{"compound": "Ga2PAs", "space_group": "Pmc21", "method": "DFT-HSE06", "hole effective mass (harmonic mean over directions) [m_e]": 0.230}
{"compound": "AsI6Li2Tl", "space_group": "R-3, no. 148", "method": "DFT (LDA)", "hole effective mass (harmonic mean over directions) [m_e]": 0.730}